Computed values

Crystal, Space group, System, Functional, Remark, Result
ordered Mg0.25Zn0.75Se, "R3m, No. 160", -, HSE06 hybrid DFT, -, frequency of the lowest Γ-point optical mode (negative values denote imaginary frequencies) 40.78 cm-1
ordered In0.6Al0.4P0.2Sb0.8, "R3m, No. 160", +3% biaxial strain parallel to (0001), r2SCAN meta-GGA, -, cell volume per atom 32.2 Å^3/atom
Rb3AlH6, "Fm-3m, No. 225", -, PET-OMat-S (machine-learned potential), -, G_Hill 11.18 GPa; Young's modulus E in the Hill approximation 28.57 GPa; stiffness matrix element C11 45.46 GPa; stiffness matrix element C12 9.41 GPa; stiffness matrix element C44 8.04 GPa; Poisson's ratio from the Hill-averaged bulk and shear moduli 0.278
Bi2Sb2S3Te3, R-3m, -, rVV10, -, G_Hill 21.37 GPa; Young's modulus E in the Hill approximation 54.01 GPa; stiffness matrix element C11 81.09 GPa; stiffness matrix element C12 25.51 GPa; stiffness matrix element C13 24.90 GPa; stiffness matrix element C33 44.22 GPa
In3BP4, "Amm2, No. 38", -, GGA-PBEsol, -, frequency of the lowest Γ-point optical mode (negative values denote imaginary frequencies) 39.22 cm-1
ZnAl4Si, "I41/amd, No. 141", -, SevenNet-0 (machine-learned potential), -, cell volume per atom 18.0 Å^3/atom
VRu2Zn, "P4/mmm, No. 123", "-1.5% [110] uniaxial strain, lateral dimensions fixed", MS-B86bl, -, "average DOS within approximately ±0.2 eV of the Fermi level 0.654 states/eV per atom; avg. Fermi velocity vF 3.640 10⁵ m/s; total energy per atom referenced to zero strain 4.506 meV per atom; σ (uniaxial, tension positive) -6.747 GPa"
In4Sb3Bi, P-43m, +4.5% biaxial strain in the (001) plane, BEEF-vdW, -, total energy per atom referenced to zero strain 19.55 meV per atom; average of the two in-plane principal stresses (tension taken as positive) 1.747 GPa
Ca2Rh6GaSnGe2, "P-6m2, No. 187", -, GGA-PBEsol, doubtful: the cell and its end members may not have kept one structure, ΔE_mix vs. P-6m2 CaRh3GaGe and P-6m2 CaRh3SnGe 8.663 meV per atom
V6RhSi, "Pm-3, No. 200", -, GGA-PBEsol, -, average DOS within approximately ±0.2 eV of the Fermi level 1.236 states/eV per atom; G_Hill 105.2 GPa; Young's modulus E in the Hill approximation 272.6 GPa; stiffness matrix element C11 385.4 GPa; stiffness matrix element C12 140.7 GPa; stiffness matrix element C44 95.12 GPa
Sr3TiAl2O9, "P-3m1, No. 164", -0.5% biaxial strain parallel to (0001), MACE-MPA-0 (machine-learned potential), -, frequency of the lowest Γ-point optical mode (negative values denote imaginary frequencies) 107.5 cm-1
BaSrGe4As4, P2/m, -, rVV10, -, G_Hill 27.25 GPa; Young's modulus E in the Hill approximation 66.86 GPa; Poisson's ratio from the Hill-averaged bulk and shear moduli 0.227
HfZrSnS6, "Cm, No. 8", "+2% (001) biaxial strain, out-of-plane dimension fixed", GW (G₀W₀@r²SCAN), -, theoretical minimum direct energy gap 2.094 eV
HRhTe2, "Pmn21, No. 31", -, GGA-PBEsol, doubtful: it includes the strain energy of another functional's geometry, heat of formation -0.07 eV atom⁻¹
NaAcPb2S4, "I4/mmm, No. 139", -, r2SCAN meta-GGA, -, theoretical band gap 1.22 eV
LiCu2Si, "Fm-3m, No. 225", at p = 10 GPa, GGA-PBEsol, -, average DOS within approximately ±0.2 eV of the Fermi level 0.208 states/eV per atom; avg. Fermi velocity vF 11.06 10⁵ m/s; G_Hill 76.85 GPa; Young's modulus E in the Hill approximation 199.3 GPa; stiffness matrix element C11 207.8 GPa; stiffness matrix element C12 141.2 GPa